{"formula": "SnSi2", "sg": "#139", "case": "external pressure of 3 GPa", "xc": "PET-OMat-S (machine-learned potential)", "H − H(Imma) [meV atom⁻¹]": 173.9}